Relaxed structures from a DFT study of Bi on Sn's site in SnO2 (P42/mnm)

They can include metastable forms and reference structures, such as a clean host or a free molecule. Learned potentials proposed many of the starting structures, and made any amorphous part.

A periodic cell (BiO80Sn39, charge -1), relaxed in HSE06:
120
Lattice="9.5191 -4.7596 -6.4013 -4.7596 -9.5191 6.4013 -9.5191 4.7596 -6.4013" pbc="T T T"
O 0.902 -0.9 -11.195
O 1.452 -3.314 -9.569
O -1.442 -1.479 -9.607
Sn -0.006 -0.002 -9.602
O -3.289 1.459 -9.613
O -3.841 -5.684 -8.002
O -0.918 -3.864 -8.002
O 3.84 -3.843 -8.002
Sn -2.354 -2.411 -8.002
Sn 2.38 -2.38 -8.002
O -3.771 -0.975 -8.002
O 0.919 -0.916 -8.002
O -5.562 0.795 -8.002
O -3.321 -8.041 -6.387
O -1.465 -6.229 -6.415
O 3.31 -6.223 -6.401
Sn -4.76 -4.76 -6.403
Sn 0.002 -4.783 -6.405
Sn 4.766 -4.758 -6.402
O -3.301 -3.316 -6.4
O 1.452 -3.314 -6.434
O 6.202 -3.28 -6.396
O -6.198 -1.478 -6.387
O -1.442 -1.48 -6.396
Sn -4.71 -0.044 -6.392
Sn -0.006 -0.002 -6.401
O -3.289 1.459 -6.39
O -8.12 1.397 -6.202
Sn 2.38 -2.38 -4.854
O -5.704 -8.576 -4.787
O 3.842 -8.598 -4.805
O -0.89 -8.535 -4.778
Sn 7.148 -7.164 -4.8
Sn -7.148 -7.115 -4.802
Sn -2.381 -7.13 -4.8
Sn 2.381 -7.149 -4.802
O -3.842 -5.681 -4.797
O 0.89 -5.744 -4.824
O 5.704 -5.702 -4.815
O -0.969 -3.892 -4.828
O 3.857 -3.86 -4.808
O -5.677 -3.838 -4.797
Sn -7.138 -2.389 -4.8
Sn -2.371 -2.404 -4.802
O -8.629 -0.984 -4.778
O -3.815 -0.943 -4.787
O 0.902 -0.9 -4.808
O -5.662 0.9 -4.794
Sn -7.139 2.38 -4.748
O 1.399 -3.363 -3.4
O -1.452 -10.965 -3.168
Sn -0.002 -9.496 -3.197
Sn 4.76 -9.519 -3.199
O -3.31 -8.055 -3.201
O 6.219 -8.076 -3.202
O 1.465 -8.05 -3.187
O -6.224 -6.205 -3.192
O -1.475 -6.207 -3.189
O 3.321 -6.238 -3.215
Sn -4.76 -4.76 -3.199
Sn -0.007 -4.776 -3.22
Sn 4.81 -4.804 -3.21
Sn -9.512 -4.743 -3.22
O -8.044 -3.313 -3.189
O -3.295 -3.315 -3.192
O -10.984 -1.469 -3.187
O -6.209 -1.464 -3.201
O -1.47 -1.459 -3.212
Sn -9.517 -0.023 -3.198
Sn -4.753 0.002 -3.201
O -3.317 1.48 -3.206
Sn 2.354 -11.868 -1.6
O 0.918 -10.415 -1.6
O -5.689 -8.597 -1.6
O -0.924 -8.576 -1.6
O 3.842 -8.595 -1.6
Sn -7.153 -7.138 -1.6
Sn -2.396 -7.141 -1.6
Sn 2.396 -7.122 -1.6
O -8.627 -5.696 -1.6
O -3.848 -5.687 -1.6
O 0.943 -5.658 -1.6
O -10.462 -3.861 -1.6
O -5.671 -3.832 -1.6
O -0.892 -3.823 -1.6
Sn -11.915 -2.397 -1.6
Sn -7.123 -2.378 -1.6
Sn -2.366 -2.381 -1.6
Bi 2.38 -2.38 -1.6
O -8.595 -0.943 -1.6
O -3.83 -0.922 -1.6
O 0.802 -0.795 -1.6
Sn 4.71 -14.235 0.01
O -1.452 -10.965 -0.033
O 3.3 -10.963 0.001
Sn -0.002 -9.496 -0.003
O -3.31 -8.055 0
O 1.465 -8.05 -0.014
O -6.224 -6.205 -0.009
O -1.475 -6.207 -0.012
Sn -4.76 -4.76 -0.002
Sn -0.007 -4.776 0.02
Sn -9.512 -4.743 0.02
O -8.044 -3.313 -0.012
O -3.295 -3.315 -0.009
O -1.471 -1.459 0.011
O -10.918 -6.156 0.199
O 0.969 -10.387 1.574
O -5.704 -8.576 1.586
O -0.89 -8.535 1.577
Sn -7.148 -7.115 1.601
Sn -2.381 -7.13 1.599
O -3.842 -5.681 1.597
O -8.55 -5.627 1.627
O -0.969 -3.892 1.627
O -1.399 -10.916 3.001
Sn -4.81 -9.475 3.191
O -3.321 -8.041 3.186
O -6.219 -6.203 3.199
O -5.748 -8.544 4.801

A periodic cell (BiO80Sn39, charge +1), relaxed in HSE06:
120
Lattice="9.5191 -4.7596 -6.4013 -4.7596 -9.5191 6.4013 -9.5191 4.7596 -6.4013" pbc="T T T"
O 0.928 -0.925 -11.21
O 1.467 -3.295 -9.598
O -1.451 -1.461 -9.597
Sn 0 0 -9.641
O -3.299 1.454 -9.597
O -3.846 -5.679 -8.002
O 3.858 -3.854 -7.998
O -0.917 -3.83 -8
Sn -2.399 -2.409 -8.021
Sn 2.417 -2.411 -8.002
O -3.827 -0.931 -7.997
O 0.931 -0.927 -8.021
O -5.669 0.92 -8.004
O -3.309 -8.058 -6.401
O -1.462 -6.212 -6.401
O 3.311 -6.226 -6.401
Sn -4.771 -4.762 -6.401
Sn 0.001 -4.761 -6.401
Sn 4.78 -4.784 -6.401
O -3.296 -3.305 -6.401
O 1.455 -3.286 -6.401
O 6.215 -3.305 -6.401
O -6.217 -1.46 -6.401
O -1.465 -1.471 -6.401
Sn -4.761 -0.008 -6.401
Bi 0 0 -6.401
O -3.29 1.448 -6.401
O -8.049 1.456 -6.401
O -5.687 -8.594 -4.809
O -0.937 -8.589 -4.796
O 3.829 -8.608 -4.803
Sn -7.152 -7.137 -4.802
Sn -2.389 -7.132 -4.806
Sn 2.38 -7.139 -4.802
Sn 7.149 -7.147 -4.806
O -3.846 -5.679 -4.8
O 0.93 -5.671 -4.803
O 5.697 -5.69 -4.796
O 3.858 -3.854 -4.805
O -5.681 -3.837 -4.799
O -0.917 -3.83 -4.803
Sn -7.139 -2.38 -4.8
Sn -2.399 -2.409 -4.781
Sn 2.417 -2.411 -4.801
O -8.598 -0.923 -4.799
O -3.827 -0.931 -4.805
O 0.931 -0.927 -4.782
O -5.669 0.92 -4.799
Sn -7.127 2.377 -4.802
O -1.46 -10.973 -3.195
Sn -0.01 -9.505 -3.197
Sn 4.749 -9.524 -3.203
O -3.308 -8.058 -3.196
O 1.454 -8.057 -3.201
O 6.215 -8.073 -3.215
O -6.226 -6.224 -3.197
O -1.456 -6.205 -3.215
O 3.306 -6.221 -3.201
Sn -4.77 -4.765 -3.198
Sn 0.011 -4.754 -3.203
Sn 4.77 -4.774 -3.197
Sn -9.529 -4.745 -3.204
O -8.065 -3.298 -3.2
O -3.304 -3.314 -3.186
O 1.466 -3.295 -3.204
O -6.213 -1.462 -3.2
O -1.451 -1.461 -3.206
O -10.975 -1.446 -3.186
Sn -9.508 0.005 -3.198
Sn -4.749 -0.014 -3.204
Sn 0 0 -3.162
O -3.299 1.454 -3.206
Sn 2.368 -11.896 -1.599
O 0.909 -10.439 -1.602
O -5.691 -8.592 -1.62
O -0.932 -8.588 -1.596
O 3.838 -8.596 -1.602
Sn -7.176 -7.108 -1.601
Sn -2.36 -7.11 -1.62
Sn 2.38 -7.139 -1.601
O -8.617 -5.665 -1.597
O -3.843 -5.69 -1.599
O 0.921 -5.682 -1.602
O -10.456 -3.829 -1.605
O -5.69 -3.848 -1.598
O -0.914 -3.84 -1.601
Sn -11.909 -2.372 -1.596
Sn -7.139 -2.38 -1.6
Sn -2.37 -2.387 -1.596
Sn 2.392 -2.383 -1.599
O -8.589 -0.911 -1.598
O -3.823 -0.93 -1.605
O 0.928 -0.925 -1.593
O -1.47 -10.967 0
O 3.289 -10.975 0
Sn 0.001 -9.511 0
O 1.458 -8.06 0
O -3.294 -8.048 0
O -10.974 -6.214 0
O -6.215 -6.233 0
O -1.463 -6.214 0
Sn -4.76 -4.758 0
Sn 0.012 -4.757 0
Sn -9.54 -4.735 0
O -8.07 -3.293 0
O -3.297 -3.307 0
O -1.45 -1.461 0
Sn 0 0 0
O 0.909 -10.439 1.603
O -5.691 -8.592 1.62
O -0.932 -8.588 1.596
Sn -7.176 -7.108 1.601
Sn -2.36 -7.11 1.62
O -8.617 -5.665 1.597
O -3.843 -5.689 1.599
O -0.914 -3.84 1.601
O -1.46 -10.974 3.195
O -3.308 -8.058 3.196
O -6.226 -6.224 3.197
O -5.687 -8.594 4.808

A periodic cell (BiO80Sn39, charge +1), relaxed in HSE06:
120
Lattice="9.5191 -4.7596 -6.4013 -4.7596 -9.5191 6.4013 -9.5191 4.7596 -6.4013" pbc="T T T"
O 0.919 -0.928 -11.208
O 1.455 -3.308 -9.595
O -1.461 -1.466 -9.603
Sn -0.008 -0.01 -9.598
O -3.31 1.463 -9.601
O -3.84 -5.682 -8.002
O -0.924 -3.85 -8.002
O 3.84 -3.83 -8.002
Sn -2.377 -2.391 -8.002
Sn 2.379 -2.38 -8.002
O -3.834 -0.916 -8.002
O 0.919 -0.929 -8.002
O -5.669 0.915 -8.002
O -3.311 -8.072 -6.406
O -1.46 -6.23 -6.4
O 3.31 -6.202 -6.397
Sn -4.76 -4.759 -6.401
Sn -0.003 -4.772 -6.403
Sn 4.767 -4.75 -6.406
O -3.303 -3.301 -6.4
O 1.455 -3.308 -6.409
O 6.22 -3.293 -6.401
O -1.461 -1.466 -6.401
O -6.209 -1.447 -6.406
Sn -4.731 -0.02 -6.382
Sn -0.008 -0.01 -6.407
O -8.066 1.448 -6.382
O -3.31 1.463 -6.403
O -5.694 -8.595 -4.787
O -0.926 -8.6 -4.807
O 3.841 -8.593 -4.802
Sn 7.144 -7.15 -4.804
Sn -7.145 -7.128 -4.799
Sn -2.395 -7.149 -4.805
Sn 2.394 -7.129 -4.798
O -3.842 -5.686 -4.801
O 0.925 -5.679 -4.796
O 5.693 -5.683 -4.816
O -5.678 -3.833 -4.801
O -0.916 -3.846 -4.798
O 3.84 -3.831 -4.797
Sn -7.125 -2.37 -4.805
Sn -2.375 -2.39 -4.799
Sn 2.38 -2.38 -4.84
O -8.594 -0.919 -4.807
O -3.826 -0.924 -4.787
O 0.919 -0.928 -4.797
O -5.679 0.929 -4.806
Sn -7.14 2.38 -4.763
O -1.455 -10.971 -3.194
Sn 0.003 -9.507 -3.2
Sn 4.759 -9.519 -3.202
O -3.31 -8.076 -3.206
O 6.216 -8.06 -3.203
O 1.46 -8.049 -3.203
O -6.228 -6.209 -3.199
O -1.475 -6.237 -3.198
O 3.31 -6.207 -3.197
Sn -4.76 -4.759 -3.201
Sn -0.031 -4.797 -3.202
Sn 4.789 -4.779 -3.221
Sn -9.489 -4.722 -3.202
O -8.045 -3.282 -3.198
O -3.291 -3.31 -3.199
O 1.453 -3.311 -3.221
O -10.979 -1.47 -3.203
O -1.45 -1.463 -3.2
O -6.21 -1.443 -3.206
Sn -9.522 -0.012 -3.2
Sn -4.752 0.01 -3.197
O -3.3 1.466 -3.202
Sn 2.377 -11.887 -1.601
O 0.924 -10.429 -1.601
O -5.687 -8.602 -1.601
O -0.925 -8.594 -1.601
O 3.839 -8.597 -1.601
Sn -2.405 -7.16 -1.601
Sn -7.138 -7.139 -1.601
Sn 2.387 -7.14 -1.601
O -8.614 -5.684 -1.601
O -3.847 -5.69 -1.601
O 0.932 -5.67 -1.601
O -10.452 -3.849 -1.601
O -5.673 -3.829 -1.601
O -0.906 -3.835 -1.601
Sn -11.907 -2.379 -1.601
Sn -7.115 -2.359 -1.601
Sn -2.382 -2.38 -1.601
Bi 2.379 -2.38 -1.601
O -8.595 -0.925 -1.601
O -3.833 -0.917 -1.601
O 0.908 -0.914 -1.601
Sn 4.73 -14.259 0.019
O -1.455 -10.971 -0.008
O 3.303 -10.978 0.001
Sn 0.003 -9.507 -0.002
O -3.31 -8.076 0.004
O 1.46 -8.049 0.002
O -10.972 -6.208 0.019
O -6.228 -6.209 -0.003
O -1.475 -6.237 -0.004
Sn -4.76 -4.759 -0.001
Sn -0.031 -4.797 0
Sn -9.488 -4.722 0
O -8.045 -3.282 -0.004
O -3.292 -3.31 -0.003
O -1.45 -1.463 -0.002
O 0.915 -10.432 1.603
O -5.694 -8.595 1.585
O -0.926 -8.6 1.605
Sn -7.145 -7.128 1.597
Sn -2.395 -7.149 1.603
O -8.604 -5.673 1.596
O -3.842 -5.686 1.599
O -0.916 -3.846 1.596
O -1.453 -10.967 3.181
Sn -4.789 -9.499 3.18
O -3.311 -8.072 3.205
O -6.217 -6.218 3.198
O -5.685 -8.603 4.8

A periodic cell (BiO80Sn39, net moment 1 μB), relaxed in HSE06:
120
Lattice="9.5191 -4.7596 -6.4013 -4.7596 -9.5191 6.4013 -9.5191 4.7596 -6.4013" pbc="T T T"
O 0.91 -0.914 -11.201
O 1.453 -3.311 -9.582
O -1.452 -1.472 -9.605
Sn -0.007 -0.006 -9.6
O -3.299 1.461 -9.607
O -3.841 -5.683 -8.002
O -0.922 -3.857 -8.002
O 3.84 -3.836 -8.002
Sn -2.367 -2.4 -8.002
Sn 2.38 -2.38 -8.002
O -3.803 -0.947 -8.002
O 0.919 -0.923 -8.002
O -5.61 0.851 -8.002
O -3.316 -8.056 -6.397
O -1.463 -6.229 -6.408
O 3.31 -6.213 -6.4
Sn -4.76 -4.759 -6.402
Sn -0.001 -4.777 -6.405
Sn 4.766 -4.754 -6.404
O -3.301 -3.309 -6.4
O 1.453 -3.311 -6.422
O 6.211 -3.287 -6.399
O -6.203 -1.463 -6.397
O -1.452 -1.472 -6.399
Sn -4.72 -0.031 -6.387
Sn -0.007 -0.006 -6.404
O -3.299 1.461 -6.397
O -8.095 1.421 -6.288
O -5.699 -8.585 -4.787
O -0.908 -8.568 -4.792
O 3.842 -8.595 -4.804
Sn 7.146 -7.157 -4.802
Sn -7.146 -7.122 -4.801
Sn -2.388 -7.14 -4.802
Sn 2.388 -7.139 -4.801
O -3.842 -5.683 -4.799
O 0.908 -5.711 -4.811
O 5.698 -5.693 -4.816
O -0.941 -3.868 -4.813
O -5.678 -3.836 -4.8
O 3.849 -3.845 -4.804
Sn -7.132 -2.379 -4.802
Sn -2.373 -2.397 -4.801
Sn 2.38 -2.38 -4.849
O -8.612 -0.951 -4.792
O -3.821 -0.934 -4.787
O 0.91 -0.914 -4.803
O -5.67 0.914 -4.8
Sn -7.14 2.38 -4.754
O 1.424 -3.339 -3.315
O -1.454 -10.967 -3.181
Sn 0.001 -9.501 -3.198
Sn 4.759 -9.519 -3.201
O -3.31 -8.065 -3.204
O 6.218 -8.069 -3.203
O 1.462 -8.049 -3.196
O -6.226 -6.206 -3.196
O -1.475 -6.222 -3.194
O 3.316 -6.222 -3.206
Sn -4.76 -4.759 -3.2
Sn -0.019 -4.786 -3.211
Sn 4.799 -4.791 -3.216
Sn -9.501 -4.733 -3.211
O -8.045 -3.297 -3.194
O -3.293 -3.313 -3.196
O -10.982 -1.47 -3.196
O -6.209 -1.453 -3.204
O -1.461 -1.461 -3.206
Sn -9.52 -0.018 -3.198
Sn -4.753 0.006 -3.199
O -3.308 1.473 -3.204
Sn 2.366 -11.878 -1.601
O 0.921 -10.422 -1.601
O -5.688 -8.599 -1.601
O -0.924 -8.585 -1.601
O 3.84 -8.596 -1.601
Sn -2.4 -7.15 -1.601
Sn -7.145 -7.138 -1.601
Sn 2.392 -7.131 -1.601
O -8.621 -5.691 -1.601
O -3.847 -5.688 -1.601
O 0.938 -5.663 -1.601
O -10.458 -3.856 -1.601
O -5.672 -3.83 -1.601
O -0.899 -3.828 -1.601
Sn -11.911 -2.388 -1.601
Sn -7.119 -2.369 -1.601
Sn -2.374 -2.381 -1.601
Bi 2.379 -2.38 -1.601
O -8.595 -0.934 -1.601
O -3.832 -0.92 -1.601
O 0.849 -0.85 -1.601
Sn 4.72 -14.247 0.014
O -1.454 -10.967 -0.021
O 3.301 -10.969 0.001
Sn 0.001 -9.501 -0.003
O -3.31 -8.065 0.002
O 1.462 -8.049 -0.006
O -6.226 -6.206 -0.006
O -1.475 -6.222 -0.008
Sn -4.76 -4.759 -0.002
Sn -0.019 -4.786 0.009
Sn -9.501 -4.733 0.009
O -8.045 -3.297 -0.008
O -3.293 -3.313 -0.006
O -1.461 -1.461 0.004
O -10.944 -6.18 0.113
O 0.941 -10.411 1.588
O -5.699 -8.585 1.585
O -0.908 -8.568 1.59
Sn -7.146 -7.122 1.599
Sn -2.388 -7.14 1.601
O -8.578 -5.651 1.612
O -3.842 -5.683 1.598
O -0.941 -3.868 1.611
O -1.425 -10.94 3.087
Sn -4.799 -9.487 3.186
O -3.316 -8.056 3.195
O -6.218 -6.21 3.198
O -5.717 -8.572 4.8
